Calculations on SiClI* decomposition to SiI* + Cl* on NiSi(010) with non-spin-polarized r²SCAN+rVV10//rev-vdW-DF2 in VASP (remark: the same calculation in rev-vdW-DF2 missed its lab check; these minima needn't be the lowest) yield a forward activation energy from the local minimum immediately preceding the transition state of 0.566 eV and a reverse reaction barrier, E_b,rev, from the minimum reached by downhill relaxation from the TS to the product side of 0.407 eV.

With non-spin-polarized r²SCAN+rVV10//rev-vdW-DF2 in VASP, we obtain for the reaction NH* + O* → OH* + N* on tetragonal MoSi2(110) (remark: the same calculation in rev-vdW-DF2 missed its lab check; these minima needn't be the lowest) a forward activation energy from the local minimum immediately preceding the transition state of 0.962 eV and a reverse reaction barrier, E_b,rev, from the minimum reached by downhill relaxation from the TS to the product side of 0.783 eV.